formula; space group; case; functional; result
InGa3Se2S2; P3m1; -1.5% biaxial strain parallel to (0001); PBE+D4; calculated smallest direct gap 1.264 eV
CuMnP; P4/nmm; uniaxially strained by +1.2% along [100]; DFT-PBE; "c-axis length 6.156 Å; theoretical density 6.571 g cm⁻³; avg. NN distance r_NN 2.308 Å; min. Mn–1NN distance 2.247 Å; longest Mn–X distance (X = first-shell neighbor) 2.247 Å; average lateral strain -0.272 %"
PbCaRu2O6; I-42m; -; DFT-r2SCAN; net magnetization 0.40 μB per atom
BAl2N3; P3m1; at 9 gigapascals; HSE06@PBE; calculated E_g 4.35 eV